Within r²SCAN+rVV10, yttrium sesquitelluride (Y2Te3) (Immm) (spin polarisation off) is found to have a theoretical smallest direct gap of 1.57 eV.
Within DFT-r2SCAN, the (210) face of V3Sn intermetallic (Pm-3n) is found to have an E_surf of 1.98 J/m2.
Within DFT-r2SCAN, Zr3Fe2CoSn3 intermetallic (P-62m) is found to have a site magnetic moment (max.) of 2.21 μ_B, a spontaneous magnetization of 0.00 T, a magnitude of the spin polarisation of the Fermi-level density of states of 0.00 % and a FM stabilisation energy against the most favourable competing order of -26 meV per magnetic atom.
SrNdMnRuO6 (P21) was studied in r²SCAN+U, where its bulk modulus B equals 163 GPa.
Within DFT-r2SCAN, cesium manganese iridium hydride (CsMnIrH6) (P3m1) (remark: the magnetic order is undecided) is found to have a site magnetic moment (max.) of 3.95 μ_B, a spontaneous magnetization of 0.32 T and a FM stabilisation energy against the most favourable competing order of 0.0 meV per magnetic atom.
Within DFT-r2SCAN, TiNb5Mn9Sn5 (I-4) is found to have an enthalpy of formation of -0.12 eV/atom.
Within r²SCAN+rVV10, FeP3N6 (Pna21) is found to have an enthalpy of formation of -0.43 eV/atom.
Within r²SCAN+rVV10, molybdenum cobalt palladium phosphide (MoCoPd3P5) (P21) is found to have a D_calc of 7.09 g/cm3, an energy above the convex hull of competing phases of 101 meV per atom, a cohesive energy per atom of 4.67 eV/atom and a total density of states (TDOS) at E_F of 0.28 per eV per atom.
Within DFT-r2SCAN, lithium iridium oxide (Li4IrO4) (P2/c) is found to have an average volume per atom of 9.9 Å3/atom.
zirconium carbide (Zr4C3) (I4132) was studied in DFT-r2SCAN, where its enthalpy of formation equals -0.93 eV/atom.
Within DFT-r2SCAN, Cr3SiTe4 (P6/mmm) (spin polarisation off) is found to have an enthalpy of formation of 0.32 eV/atom.
Within DFT-r2SCAN, Li3MgNiZn3P4 (P-43m) is found to have an average volume per atom of 15.3 Å3/atom.